Simulation summary

Ni1 O1 (space group No. 225)
functional: vdW-DF2
energy of formation: -0.9 eV/atom
experiment: formation enthalpy = -244 kJ/mol (298 K)

filled skutterudite CeFe4P12 (space group Im-3)
functional: revPBE
energy of formation: -0.6 eV/atom